Simulation summary

## reaction SiN(CH3)2* + H* → HN(CH3)2* + Si* on Mo/Si-terminated tetragonal MoSi2(110)
harmonic transition-state theory on optB88-vdW//rev-vdW-DF2 results
remark: the same calculation in rev-vdW-DF2 missed its lab check on barriers
log10 of the forward rate constant in s⁻¹ at 200 °C, per site at unit coverages: -2.1
log10 of the forward rate constant in s⁻¹ at 300 °C, per site at unit coverages: 0.5
log10 of the forward rate constant in s⁻¹ at 400 °C, per site at unit coverages: 2.4
log10 of the backward rate constant in site⁻¹ s⁻¹ at 300 °C and unit coverages: -0.7

## gas-phase dissociative ionization e⁻ + SiEt(NMe2)3 → SiEt(NMe2)2 + NMe2⁺ + 2 e⁻
B2GP-PLYP-D3(BJ)//ωB97X-D3(BJ) results
remark: not checked against measurements; a ground state's spin is unsure; the ion is taken intact, though it has a lower isomer
0 K thermochemical limit for the reaction: 12.95 eV